Formula	Symmetry	Case	Functional	Remark	Result
C6H14N8NiO2	P21/c	pressurized to 4 GPa	rVV10	doubtful	hole effective mass (harmonic mean over directions) 4.112 m0
Li2 Mg1 Se4 Si1	I-42m	-	DFT (r2SCAN)	-	hole effective mass (harmonic mean over directions) 1.241 m0
Ba1 Ca1 Mn1 O4	I4mm	+1% [001] uniaxial strain	DFT (r2SCAN)	doubtful	hole effective mass (harmonic mean over directions) 1.357 m0
Cd2 Mg8 S1 Se3 Te6	Pm	-	DFT (r2SCAN)	-	hole effective mass (harmonic mean over directions) 0.400 m0
As1 B2 Sb1	Cm	+2% [100] uniaxial strain	WC	-	hole effective mass (harmonic mean over directions) 0.277 m0; strain energy Es 4.577 meV atom⁻¹; σ (uniaxial, tension positive) 4.530 GPa
silicon tetrafluoride (SiF4)	C2/c	ε_biax = -1% in the (001) plane	r2SCAN+D3(BJ)	doubtful	hole effective mass (harmonic mean over directions) 6.708 m0
Ba2 Ge1 O2 S2	P21/m	-	DFT (PBEsol)	doubtful	hole effective mass (harmonic mean over directions) 0.954 m0
O6 Si2 Sr1 Zn1	R-3	-	hybrid DFT (HSE06)	doubtful	hole effective mass (harmonic mean over directions) 1.791 m0
PbGe3O8	C2/m	+0.8% uniaxial strain along [010]	SCAN	-	hole effective mass (harmonic mean over directions) 1.448 m0
Pb3SnTe4	C2/m	+1% biaxial strain in the (001) plane, other dimensions held	MS2	doubtful	hole effective mass (harmonic mean over directions) 0.099 m0
K1 Lu2 Nb1 O6	P21/c	-	DFT (r2SCAN)	-	hole effective mass (harmonic mean over directions) 2.964 m0
C2H7N3S2	P-1	pressurized to 1 GPa	SOGGA	doubtful	hole effective mass (harmonic mean over directions) 4.015 m0
Al1 Ga1 N3 Sc1	P3m1	-	DFT-LDA	-	hole effective mass (harmonic mean over directions) 0.689 m0
Cu2 Hf1 Mg1 Te4	I-42m	-	WC	doubtful	hole effective mass (harmonic mean over directions) 0.926 m0
O1 Sc1 Si1	R-3m	-	optB88-vdW	doubtful: the gap is so narrow that the bands may be inverted	hole effective mass (harmonic mean over directions) 0.874 m0
Al4 As2 Ga1 In1 P4	Cm	-	HLE17	-	hole effective mass (harmonic mean over directions) 0.321 m0
Bi2 Ge2 Se5	-	2D form, both in-plane lattice constants changed by +0.5%	DFT (r2SCAN)	-	hole effective mass (harmonic mean over directions) 1.034 m0; strain energy Es 0.291 meV atom⁻¹; average in-plane stress (tensile positive) 0.769 N/m
SrTiV2O8	P-3m1	+2.4% biaxial strain in the (11-20) plane	DFT (PBEsol)	doubtful	hole effective mass (harmonic mean over directions) 2.079 m0
PF3	Ama2	+1.5% biaxial strain in the (100) plane	PBEsol+D3	doubtful	hole effective mass (harmonic mean over directions) 6.951 m0
Au1 K3 Na2 O2 Te1	P-4m2	ε_biax = -2% in the (001) plane	DFT (PBEsol)	-	hole effective mass (harmonic mean over directions) 1.321 m0; strain energy Es 4.082 meV atom⁻¹; mean in-plane stress σ∥ (positive = tensile) -1.198 GPa
In2Ga2SSe5	Cm	-	r2SCAN+D3(BJ)	-	hole effective mass (harmonic mean over directions) 0.559 m0
CaMg5Se6	C2/m	-0.8% biaxial strain in the (100) plane	WC	-	hole effective mass (harmonic mean over directions) 0.366 m0; strain energy Es 1.109 meV atom⁻¹; mean in-plane stress σ∥ (positive = tensile) -1.054 GPa
Li1 Mg1 Na1 Se4 Zr1	P2/m	-1.5% uniaxial deformation along [100], cell otherwise fixed	AK13	-	hole effective mass (harmonic mean over directions) 0.613 m0
C2H8MgN2O4S2	P21/c	pressurized to 4 GPa	r2SCAN+D3(BJ)	-	hole effective mass (harmonic mean over directions) 3.000 m0
CsB3S5	P1	-	r2SCAN-L	doubtful	hole effective mass (harmonic mean over directions) 2.404 m0
beta-Li3N	P63/mmc	+3% shear strain between [11-20] and [1-100]	GLLB-SC	-	hole effective mass (harmonic mean over directions) 1.213 m0
C24H14N2O2Te2	P21/c	-	HSE06+D3	doubtful	hole effective mass (harmonic mean over directions) 4.396 m0
MgHCl	P63/mmc	+1.5% biaxial strain in the (11-20) plane	GLLB-SC	-	hole effective mass (harmonic mean over directions) 1.039 m0
Ga7 In1 S3 Se5	P3m1	ε_biax = -3% in the (0001) plane	rev-vdW-DF2	-	hole effective mass (harmonic mean over directions) 0.358 m0; strain energy Es 16.65 meV atom⁻¹; mean in-plane stress σ∥ (positive = tensile) -3.737 GPa
Bi4 Cl4 S2 Se1 Te1	Cm	-	DFT-LDA	doubtful	hole effective mass (harmonic mean over directions) 1.608 m0
Hg2 Pb1 S4 Zn1	R3m	-	DFT (r2SCAN)	-	hole effective mass (harmonic mean over directions) 0.371 m0
GeH3Cl	Cmc21	at 4 GPa	rev-vdW-DF2	doubtful	hole effective mass (harmonic mean over directions) 0.952 m0